First-principles data

compound; system; method; remark; Arrhenius activation energy E_a,des for desorption of the intact molecule, T = 250 °C [eV]; log10 of the rate coefficient for molecular desorption in s⁻¹ at 150 °C; log10 of the rate coefficient for molecular desorption in s⁻¹ at 250 °C; log10 of the rate coefficient for molecular desorption in s⁻¹ at 350 °C
bare TiN(100) surface; "bis(ethylbenzene)molybdenum adsorbed on a full inhibitor layer of butanal (bound by butanal → C4H7O* + ½ H2; 5.6 per nm²), less one molecule per cell,, surface cell area 1.78 nm²"; transition-state theory on optB88-vdW//r²SCAN+rVV10; "not checked against measurements; with estimated vibrations"; 1.04; 6.0; 8.4; 10.0